Calculations on one silver and one barium atom with their lattice sites swapped in Ag2Ba (P6/mmm, #191) (charge: 0) with DFT (r2SCAN) yield a close anti-site pair energy of 3.13 eV.
With DFT (r2SCAN), we obtain for Hf and Mg on each other's sites in MgHf2O5 (Cmcm) (charge: 0) a close anti-site pair energy of 0.71 eV.
Calculations on one manganese and one yttrium atom with their lattice sites swapped in mullite-type Mn2O5Y (charge: 0) with r2SCAN+U yield a close anti-site pair energy of 3.36 eV.
With DFT (r2SCAN), we obtain for one potassium and one rubidium atom with their lattice sites swapped in F6HoKRb2 (P2_1/c, #14) (charge: 0) a close anti-site pair energy of 0.24 eV.
With DFT (r2SCAN), we obtain for one aluminum and one gallium atom with their lattice sites swapped in ordered Ga0.875Al0.125As (F-43m, #216) (charge: 0) a close anti-site pair energy of 0.00 eV.
With DFT (r2SCAN), we obtain for one copper and one strontium atom with their lattice sites swapped in Cu2O4Sr (I4_1/a, #88) (charge: 0) a close anti-site pair energy of 5.10 eV.
Calculations on one palladium and one silicon atom with their lattice sites swapped in BaPdSi (P2_13, #198) (charge: 0) with DFT (r2SCAN) yield a close anti-site pair energy of 1.53 eV.
With DFT (r2SCAN), we obtain for one palladium and one vanadium atom with their lattice sites swapped in L12 Pd3V (charge: 0) a close anti-site pair energy of 0.28 eV.